Calculated properties

| Formula | Space group | System | Functional | Remark | Result | experiment |
|---|---|---|---|---|---|---|
| tetragonal sodium gadolinium oxide (NaGdO2) | No. 141 | (100) slab, NaGdO2 termination above NaGdO2 | DFT (r2SCAN) | - | surface energy 0.78 J/m2 | - |
| cubic ordered CdTe0.875Se0.125 | No. 216 | F dopant on a Te site (FTe), 24g site at (0.5, 0.25, 0.25) | hybrid DFT (HSE06) | further charges may be stable | transition level above valence band (+1/-1) 1.37 eV; transition level below conduction band (+1/-1) 0.03 eV | - |
| BN0.969P0.031 | No. 216 | disordered solid solution | hybrid DFT (HSE06) | - | calculated band gap 5.24 eV | - |
| tetragonal SnP (tin monophosphide) | No. 107 | (001) slab, P termination above Sn | DFT (r2SCAN) | - | work function 4.45 eV | - |
| orthorhombic yttrium copper germanide (Y3Cu4Ge4) | No. 71 | (121) slab, Cu termination above Ge | DFT (r2SCAN) | - | surface energy 1.27 J/m2 | - |
| orthorhombic Sr2SnO4 (strontium orthostannate) | No. 64 | - | r²SCAN with HSE06 band edges | - | p type limit above valence band 1.06 eV; n type limit below conduction band 0.21 eV | - |
| orthorhombic Mn-Sn compound Mn3Sn2 | No. 62 | (101) slab, Sn termination above 2 Mn | DFT (r2SCAN) | - | outer atoms move out from slab middle (Sn) 0.03 Å | - |
| ZrSi2O6 | C2/c | Zr vacancy | r²SCAN with HSE06 band edges | further charges may be stable | unpaired electrons (charge +2) 0.00; unpaired electrons (charge +1) 1; unpaired electrons (charge 0) 0.00; unpaired electrons (charge -1) 1; unpaired electrons (charge -2) 0.00; unpaired electrons (charge -3) 1 | - |
| eta2-CuAl | C2/m | dilute In solute | DFT (r2SCAN) | it replaces Al; with a chemical potential of -0.26 eV for the replaced atom | heat of solution from its element 0.34 eV | - |
| kotoite-type manganese orthoborate | - | (011) slab, O termination above MnO, from the bulk band edges | r²SCAN+U | - | ionization energy 5.17 eV | - |
| BiTeS | C2/m | (001) surface, ending in Bi over TeS | r²SCAN+rVV10 | - | tensile surface stress averaged over directions 0.0 N/m | - |
| tetragonal Fe2B | I4/mcm | (101) surface, ending in Fe over B | DFT (r2SCAN) | - | work function 4.13 eV | Fe2B (I4/mcm): work function 3.3 eV |